Simulation summary

luzonite-type AlGa3As4, point defect Pt_i, ordered structure, atoms exchanged with the bulk elements | rev-vdW-DF2 with HSE06 band edges (remark: a lower state may be missing; not checked against measurements) | formation energy for EF in the middle of the band gap: 1.80 eV | thermodynamically stable charge state at EF = E_VBM + Eg/2: 0.00 e
orthorhombic Sb2Se3 (Pnma), point defect Al_i, Δμi = 0 for all elements, relative to the elemental phases | r2SCAN+rVV10 with HSE06 band edges (remark: a lower state may be missing; not checked against measurements) | formation energy for EF in the middle of the band gap: -0.85 eV | thermodynamically stable charge state at EF = E_VBM + Eg/2: 3 e